[HSE06] Ba2Pb3SnS6 (space group No. 5): mean bond length at the Ba site for 6-fold coordination = 3.136 Å, mean bond length at the Pb site for 6-fold coordination = 3.027 Å
[PBEsol] InGaAlN3 (space group No. 156), -3% biaxial strain in the (11-20) plane: computed lowest direct band-gap energy E_dir = 0.856 eV
[r2SCAN] ScTiZn (space group No. 129): formation enthalpy = -0.22 eV per atom
[MACE-MPA-0 (machine-learned potential)] In4BiSb3 (space group No. 215), +2.4% uniaxial strain along [001] (remark: without LO-TO splitting): highest Γ-point phonon frequency = 168 cm^-1